DFT results

In2ZnLaAl (I-4m2) was studied in HISS+SOC, where its density of states within about 0.2 eV of the Fermi level equals 0.221 states/eV per atom.

Mo2ZrTaP4 (Pmm2) was studied in mBEEF, where its density of states within about 0.2 eV of the Fermi level equals 0.339 states/eV per atom.

TiHfSe2Te2 (Pm) (ε_biax = +1% in the (100) plane) was studied in OFR2, where its density of states within about 0.2 eV of the Fermi level equals 0.302 states/eV per atom.

Within DFT-r2SCAN, GaZn2Ag4Mg (P4/mmm) (in the MgPd4Zn2Ga lattice) is found to have a density of states within about 0.2 eV of the Fermi level of 0.220 states/eV per atom.

HfYN (P-6m2) was studied in DFT-PBEsol, where its density of states within about 0.2 eV of the Fermi level equals 0.421 states/eV per atom, its shear modulus (Hill average) equals 76.54 GPa, its Young's modulus (Hill average) equals 189.7 GPa, its elastic constant C11 equals 268.2 GPa, its elastic constant C12 equals 75.88 GPa and its elastic constant C13 equals 47.16 GPa.

Within AM05, MoTa2N3 (R32) (-1% uniaxial strain parallel to [0001]) is found to have a density of states within about 0.2 eV of the Fermi level of 0.383 states/eV per atom.

Within GFN1-xTB (tight binding), SnGe5C2 (R3m) (-1.5% biaxial strain in the (0001) plane) is found to have a density of states within about 0.2 eV of the Fermi level of 0.124 states/eV per atom, an energy relative to the unstrained cell of 3.601 meV/atom and a mean in-plane stress, positive in tension of -2.097 GPa.

Al2W3Si4 (C2) was studied in TM, where its density of states within about 0.2 eV of the Fermi level equals 0.407 states/eV per atom.

Hf3TiN4 (P4/mmm) was studied in WC, where its density of states within about 0.2 eV of the Fermi level equals 0.360 states/eV per atom.

Within DFT-PBEsol, B4AlSb3As2 (Imm2) (+1.5% uniaxial strain parallel to [001]) is found to have a density of states within about 0.2 eV of the Fermi level of 0.099 states/eV per atom, an energy relative to the unstrained cell of 1.599 meV/atom and a uniaxial stress, positive in tension of 1.937 GPa.

Al2PtTi (P4/mmm) (in the TiNiAl2 lattice) was studied in HSEsol, where its density of states within about 0.2 eV of the Fermi level equals 0.260 states/eV per atom and its mean Fermi velocity equals 5.388 10⁵ m/s.

Within TM, rock-salt LaO (ε_biax = +3% in the (001) plane) is found to have a density of states within about 0.2 eV of the Fermi level of 0.522 states/eV per atom, a mean Fermi velocity of 6.872 10⁵ m/s, an energy relative to the unstrained cell of 24.34 meV/atom and a mean in-plane stress, positive in tension of 7.410 GPa.